DFT results

Task: estimate the rMS-RPBEl result for GaHf2 (I4/mcm) (remark: doubtful: it includes the strain energy of another functional's geometry).
Answer: E_f -0.4 eV/atom

Q: What does DFT-LDA give for MoSi2-type ZnTi2?
A: The computed bandgap is 0.0 eV.

Q: What does MACE-MPA-0 (machine-learned potential) give for Zn2Au3Ta (P4/mmm)?
A: The atomic volume is 17 A^3/atom.

Q: What does mBEEF give for ZnNi2Fe2Ta (Imm2) (1:1 superlattice)?
A: The near-Fermi-level density of states (DOS, window half-width ≈ 0.4 eV) is 0.788 states/eV per atom, the near-EF spin polarization is -31.94 % and the largest atomic spin magnetic moment is 2.323 Bohr magnetons.

Task: estimate the WC result for Cu3YAsP (P3m1) (1:1 superlattice) (remark: doubtful: it includes the strain energy of another functional's geometry).
Answer: E_f -0.6 eV/atom

Q: What does DFT-LDA give for Fe2WMoTa4 (P4/mmm) (1:1 superlattice)?
A: The c13 is 172.0 GPa, the c33 is 443.1 GPa, the c44 is 66.12 GPa, the largest atomic spin magnetic moment is 0.593 Bohr magnetons, the μ_orb of the most magnetic element is 0.042 Bohr magnetons and the ν (Hill average) is 0.354.

Q: What does r²SCAN give for LaZrCo2Si2 (P-3m1)?
A: The E_f is -0.7 eV/atom.

Q: What does GGA-PBEsol give for Hg2Pb2S3Se (R3m)?
A: The atomic volume is 24 A^3/atom.

Q: What does WC give for NiTlCsSe2 (Imm2) (remark: doubtful: it includes the strain energy of another functional's geometry)?
A: The E_f is -0.5 eV/atom.

Q: What does HSE give for CdAgCsSe2 (I-4m2)?
A: The lattice parameter along the a axis is 4.447 Å, the c is 15.04 Å, the mass density is 5.705 g/cm³, the average nearest-neighbor distance ⟨dNN⟩ is 2.958 Å and the average nearest-neighbor distance around Cs (CN = 8) is 3.810 Å.

Task: estimate the SevenNet-l3i5+D3(BJ) (machine-learned potential) result for SnCa6GeO2 (Pmma) (2:2 superlattice).
Answer: bulk modulus K 70 GPa

Q: What does r²SCAN give for FeMn3Ta4 (Pmmm)?
A: The near-Fermi-level density of states (DOS, window half-width ≈ 0.4 eV) is 0.431 states/eV per atom, the near-EF spin polarization is 43.34 % and the largest atomic spin magnetic moment is 1.310 Bohr magnetons.

Task: estimate the r²SCAN result for Ag3Pt (Pm-3m).
Answer: E_f 0.0 eV/atom

Q: What does WC give for GaPt2V (P6_3/mmc)?
A: The net spin moment is 0.1 μB/atom.

Task: estimate the GGA-PBEsol result for L12 ZrIr3 (Pm-3m).
Answer: E_f -0.7 eV/atom

Q: What does r²SCAN give for Cd2Pd3Ni3 (P-6m2) (1:1 superlattice)?
A: The computed bandgap is 0.0 eV.

Task: estimate the GGA-PBEsol result for MnLi2Br2Cl2 (Cmmm) (1:1 superlattice).
Answer: average nearest-neighbor distance around Cl (CN = 4) 2.537 Å

Q: What does GGA-PBEsol give for Ga4Co6FeMn (Cmmm) (1:1 superlattice)?
A: The E_f is -0.2 eV/atom.

Task: estimate the PET-OMAD-S (machine-learned potential) result for MoV2HfN2 (Imm2) (remark: doubtful: it relaxed to a cell whose proportions differ from the given one's by over 8%).
Answer: arithmetic mean of the Voigt and Reuss shear moduli 103.8 GPa, VRH-averaged elastic modulus E 267.7 GPa, largest normal-mode wavenumber at the simulation cell's Brillouin-zone center 719.7 1/cm, ν (Hill average) 0.290, longitudinal wave velocity of the polycrystalline aggregate 6.144 km s⁻¹ and transverse acoustic velocity vT in polycrystalline form 3.342 km s⁻¹

Q: What does LDA+SOC give for Cd2RbCsSb2 (P4mm)?
A: The computed bandgap is 0.0 eV.

Task: estimate the PET-MAD-S 1.6 (machine-learned potential) result for Au8PdAgSr2 (P-6m2) (1:1 superlattice).
Answer: atomic volume 21 A^3/atom

Task: estimate the r²SCAN result for 2H-CuYO2 (P6_3/mmc).
Answer: E_f -2.6 eV/atom

Measurements on AgAlS2 (chalcopyrite, I-42d) find a band gap of 3.13 eV.
Task: estimate the mBJ result for silver aluminum disulfide (AgAlS2) (P3m1).
Answer: computed bandgap 2.9 eV

Q: What does r2SCAN+D4 give for a sheet of SiS2 (two layers, parallel, S over a deeper S)?
A: The interlayer binding energy Eb of the two sheets is 0.240 J/m^2.